Simulation summary

## a-SiO$_{2}$ with a surface OH coverage of 4.1 per nm², 1-octanethiol adsorbed, 2.90 nm² slab cell, gas phase at 10 Pa
transition-state theory on r2SCAN+rVV10 results
remark: not checked against measurements; one patch of a glass that a learned potential made; the slab has a lower form
log10 of the equilibrium fractional coverage by the intact molecule, ignoring reactions (250 °C): -5.2

## Si2N2O in Cmc21, vacancy of O, charge -1, spin 1/2, about C1 symmetry, nucleus: Si with 1 O at 1.63 Å and 3 N at 1.72 to 1.74 Å, 4.85 Å from the atom with the most spin
DD-PBE0 on HSE06 geometries results
remark: the isotropic part lacks core polarization
isotropic ²⁹Si hyperfine coupling a: -47.5 MHz
axial ²⁹Si hyperfine coupling b (A∥ = a + 2b): -1.90 MHz

## hydrogenated amorphous silicon carbonitride (SiCN:H) with 21% H (modelled as Si46N32C26H28), reaction Si-C + NH3 → Si-NH2 + H-C of one molecule with one Si-C bond, at one 1.9 Å bond picked as typical, with the attacked Si bonded to 2 N and 2 C, and the leaving C to 2 H and 2 Si at angles of 107°, 110° and 112° to the bond, at the transition state
r2SCAN+rVV10 results
remark: the glass is a bond-switching model; the highest of 2 saddles; a higher saddle may lie on the way
imaginary wavenumber with the rest of the glass held still: 145 cm-1
distance from the attacked Si to the leaving C: 2.69 Å
distance from the attacked Si to the molecule's N: 1.81 Å
distance from the molecule's N to the transferred H: 1.04 Å
distance from the leaving C to the transferred H: 2.53 Å

## amorphous InGaZnO4 of low density (5.24 g/cm³), Ga atom (bonded to 4 O; 3.79 Å from the defect) at interstitial H (charge -1; as a hydroxyl; nearest metals Zn at 2.7 Å, In at 2.7 Å, Ga at 3.0 Å, Ga at 3.1 Å and In at 3.2 Å)
r2SCAN meta-GGA results
remark: not checked against measurements; a learned potential made the glass; metals trap two of the electrons, and in HSE06 such forms are almost never as stable as charge +1; includes a lasting rearrangement of the glass; without the cell's charged background, about 0.2 eV higher per unit of positive charge; with the core hole its sign may differ
initial-state Ga 1s binding-energy shift (relative to its element's mean in the defect-free film): -0.25 eV
initial-state Ga 1s binding-energy shift (relative to the same atom without the defect): -0.16 eV